{"compound": "(10-10)-cut slab of B4 (wurtzite, P63mc) AlN with 8 cationic layers and vacuum on both sides", "system": "clean slab", "method": "r2SCAN+rVV10", "remark": "not checked against measurements", "surface stress σs parallel to the 3.10 Å side of the cell (+ tensile, − compressive) [N/m]": -2.73, "transverse surface stress (90° to the 3.10 Å cell axis, tensile > 0) [N/m]": -1.03, "absolute in-plane shear surface stress parallel to the 3.10 Å cell edge [N/m]": 0.00}